{"compound": "GdLaO2", "space_group": "No. 141", "method": "DFT-r2SCAN", "largest atom-resolved magnetic moment [μ_B]": 6.94, "J_s [T]": 0.00, "absolute spin polarisation at the Fermi level [%]": 0.00, "energy of the lowest non-ferromagnetic order relative to the ferromagnetic state [meV per magnetic atom]": -29.9}